First-principles data

Formula, Space group, System, Functional, Remark, Highest phonon wavenumber at q = 0 (without LO–TO splitting) [1/cm]
Y2OSeF2, R-3m, -, GGA-PBEsol, without LO-TO splitting, 541
Y2HfN, Immm, on the lattice of Sc2HfN, PET-OMat-S (machine-learned potential), without LO-TO splitting, 556
Sc3InS6 (scandium indium sulfide), R3, -, MACE-MPA-0 (machine-learned potential), without LO-TO splitting, 324
Lu2TeS, R-3m, -, GGA-PBEsol, without LO-TO splitting, 324